WCrB(100) surface (space group Immm, #71), 7.6 Å thick
functional: HSE06
calculated E_gap: 0.0 eV

RhCu2Al3(11-20) surface (space group P-3m1, #164), 6.3 Å thick
functional: HISS
calculated E_gap: 0.0 eV

L12 Fe3Pt(311) surface, 4.4 Å thick
functional: r2SCAN
calculated E_gap: 0.0 eV

Hf4TiZn5 (space group P4/mmm, #123)
functional: HISS
calculated E_gap: 0.0 eV

Te2AsPS (space group C2/m, #12)
functional: HSE06+D3(BJ)
calculated E_gap: 0.8 eV

SrSiAs2O8 (space group C2/m, #12)
functional: HSEsol
calculated E_gap: 5.4 eV

InGaSeTe (space group P3m1, #156), 2D form, 3-layer
functional: PBEsol+D3
remark: doubtful: the gap is so narrow that the bands may be crossed or inverted
calculated E_gap: 0.1 eV

BaVAs2O8(100) surface (space group C2/m, #12), 4.1 Å thick
functional: HSE12s
calculated E_gap: 1.7 eV

La2PdAl6, (10-10) film, about 10 Å thick (on the ordered crystal's own axes)
functional: HSE06
calculated E_gap: 0.0 eV

BaCaMo2O8 (space group I-4, #82)
functional: HSE06
calculated E_gap: 5.3 eV

Ta2W3(101) surface (space group P4/mmm, #123), 12.5 Å thick
functional: optB88-vdW
calculated E_gap: 0.0 eV

K2BaCd2Te4(010) surface (space group C2/m, #12), 6.9 Å thick
functional: HSE06
calculated E_gap: 0.6 eV

MgNi6In5 (space group C2/m)
functional: HSE06
calculated E_gap: 0.0 eV

Hf6GaP2 (space group P-62m), (10-10) surface, 18.5 Å film
functional: SOGGA
calculated E_gap: 0.0 eV

NbGe, (001)-oriented slab, approximately 10 Å thick, with Ta on the outermost Nb sites
functional: HSE06
calculated E_gap: 0.0 eV

TiNi8(100) surface (space group I4/mmm, #139), 7.4 Å thick
functional: HSE06
calculated E_gap: 0.0 eV

silver(II) sulfate(100) surface (space group I-4, #82), 8.8 Å thick
functional: HSEsol
calculated E_gap: 0.0 eV

Ge3SiC(010) surface (space group Cm, #8), 7.3 Å thick
functional: HSE06
calculated E_gap: 0.7 eV

AlNbO4 (space group C2/c), (010) surface, 10.1 Å film
functional: SOGGA
calculated E_gap: 2.9 eV

Ta4WRu(110) surface (space group P4/mmm, #123), 4.5 Å thick
functional: MS-B86bl
calculated E_gap: 0.0 eV

Pt5Ni(10-10) surface (space group P-62m, #189), 4.1 Å thick
functional: r2SCAN
calculated E_gap: 0.0 eV

Li3PSO3 (space group Cm, #8)
functional: HSE06
calculated E_gap: 5.7 eV

RhCu3Ga3 (space group P63/m), (0001) surface, 6.2 Å film
functional: HISS
calculated E_gap: 0.0 eV

RuRhCr2P4 (space group Pm, #6)
functional: HSE06
remark: not the ground state; doubtful: the cell isn't fully relaxed
calculated E_gap: 0.0 eV

LaPd2GeSb(110) surface (space group P4/nmm, #129), 4.5 Å thick
functional: HSE06
calculated E_gap: 0.0 eV

Nb2Sn3(001) surface (space group Cmce, #64), 10.6 Å thick
functional: HSE03
calculated E_gap: 0.0 eV

Sc3Sb2S(11-20) surface (space group P-3m1, #164), 5.9 Å thick
functional: HSE06
calculated E_gap: 0.0 eV

Au8Sn(001) surface (space group I4/mmm, #139), 8.2 Å thick
functional: HSE06
calculated E_gap: 0.0 eV

Ra2TeF2(100) surface (space group I4/mmm, #139), 8.9 Å thick
functional: PBEsol
calculated E_gap: 0.4 eV

Au4InSi (space group P-1)
functional: HSE06
calculated E_gap: 0.0 eV

Sc2SbSe(11-20) surface (space group P-6m2, #187), 9.8 Å thick
functional: HSE06
calculated E_gap: 0.0 eV

Mn3Pt2Ni5(110) surface (space group Pmmm, #47), 4.2 Å thick
functional: HSE03
calculated E_gap: 0.0 eV